First-principles data

Pb3Mg3(TeO6)(PO4)2 [P321] was studied in r2SCAN, where its maximum effective transverse piezoelectric coefficient e_31,f equals 1.44 C m⁻² and its energy harvesting figure of merit in the optimum orientation equals 8.8 GPa.
lithium hydrogen tartrate (C4H5LiO6) [P2_1] was studied in r2SCAN+rVV10 and r2SCAN, where its maximum effective transverse piezoelectric coefficient e_31,f equals 0.19 C m⁻² and its energy harvesting figure of merit in the optimum orientation equals 1.0 GPa.
InGaSiF6 [P3m1] was studied in r2SCAN, where its maximum effective transverse piezoelectric coefficient e_31,f equals 0.67 C m⁻² and its energy harvesting figure of merit in the optimum orientation equals 2.3 GPa.
Within r2SCAN, AgAlP2S6 [Fdd2] is found to have a maximum effective transverse piezoelectric coefficient e_31,f of 0.18 C m⁻² and an energy harvesting figure of merit in the optimum orientation of 0.28 GPa.
Ag2HgSiSe2S2 [C2] was studied in r2SCAN, where its maximum effective transverse piezoelectric coefficient e_31,f equals 0.76 C m⁻² and its energy harvesting figure of merit in the optimum orientation equals 4.2 GPa.
Within r2SCAN+U and HSE06, MgFe(SeO4)2 [I-4m2] is found to have a maximum effective transverse piezoelectric coefficient e_31,f of 0.37 C m⁻² and an energy harvesting figure of merit in the optimum orientation of 1.6 GPa.
Ag2InAlSe4 [I-4] was studied in r2SCAN+rVV10 and r2SCAN, where its maximum effective transverse piezoelectric coefficient e_31,f equals 0.39 C m⁻² and its energy harvesting figure of merit in the optimum orientation equals 1.8 GPa.
SbP3O9 [Cc] was studied in r2SCAN, where its maximum effective transverse piezoelectric coefficient e_31,f equals 0.59 C m⁻² and its energy harvesting figure of merit in the optimum orientation equals 3.5 GPa.